## Co2Fe2O11Sr4 in #71
DFT (r2SCAN) results
crystal density: 5.50 g/cm³
signed distance to the hull of all other phases (positive above): 53 meV/atom
atomization energy per atom: 5.19 eV per atom
DOS(EF): 0.06 per eV per atom

## CrMoO4 in Pc
r2SCAN+U results
crystal density: 5.58 g/cm³
signed distance to the hull of all other phases (positive above): 40 meV/atom

## Ba2HfO6Zr in #123
DFT (r2SCAN) results
crystal density: 7.22 g/cm³
signed distance to the hull of all other phases (positive above): 0 meV/atom
atomization energy per atom: 6.94 eV per atom

## Ba3ClH4 in #146
r2SCAN+rVV10 results
crystal density: 4.08 g/cm³
atomization energy per atom: 3.24 eV per atom
DOS(EF): 0.187 per eV per atom

## RbPaF6 in Cmme
DFT (r2SCAN) results
crystal density: 4.96 g/cm³
signed distance to the hull of all other phases (positive above): -37 meV/atom
atomization energy per atom: 5.45 eV per atom

## CoMnO3 in Cmmm
r2SCAN+U results
crystal density: 5.39 g/cm³
signed distance to the hull of all other phases (positive above): 140 meV/atom

## AsH6LiO6 in #159
DFT (PBEsol) results
crystal density: 3.03 g/cm³

## ReZn in #166
DFT (r2SCAN) results
crystal density: 14.37 g/cm³
signed distance to the hull of all other phases (positive above): 49 meV/atom
atomization energy per atom: 4.46 eV per atom
DOS(EF): 0.42 per eV per atom